Simulation summary

## decomposition of surface-bound SiF2I to SiF2* and I* on Ru/Si-terminated CsCl-type RuSi (110)
harmonic transition-state theory on optB88-vdW//rev-vdW-DF2 results
remark: the same calculation in rev-vdW-DF2 missed its lab check on barriers
lg(k_fwd/s⁻¹) at 200 °C: 10.0
lg(k_fwd/s⁻¹) at 300 °C: 10.5
lg(k_fwd/s⁻¹) at 400 °C: 10.8
log10 kb (s⁻¹ per site, unit coverages) at 300 °C: 9.8

## Co(0001) surface step EtC₅H₄(a) + O(a) → cyclo[C(CHCH3)CHCHCHCH](a) + OH(a)
optB88-vdW//rev-vdW-DF2 results
remark: not checked against measurements
ΔE_rxn (species adsorbed separately): 0.14 eV

## HfO2, tetragonal, S.G. P42/nmc, polar-phase (101) in-plane lattice, ε∥ = +3%, this phase in its lowest-energy epitaxial orientation
r2SCAN meta-GGA results
remark: not checked against measurements; the tetragonal cell is distorted, and is tetragonal only on average
shortest cell edge in the pseudocubic setting: 5.049 Å
median of the three pseudocubic lattice parameters: 5.181 Å
pseudocubic long-axis length: 5.208 Å

## first intermediate in the aqueous cleavage of the Si-N bond of Si(NHSiH3)(OH)2-NHSiH3 (a cluster model of silicon nitride) by acid hydrolysis with H3O⁺, 3 further explicit waters, etchant at 1 mol/L, associative path; at this point: adduct
B3LYP-D4/C-PCM results
internuclear distance of the scissile Si–N bond to the leaving group: 1.736 Å